First-principles data

1. Ni3SbSn2 (space group P6/mmm): DFT (r2SCAN) volume 17.1 Å³ per atom
2. ScSb3Se4Te2 (space group Cm, no. 8): r2SCAN+D3(BJ) hole effective mass (harmonic mean over directions) 0.527 m0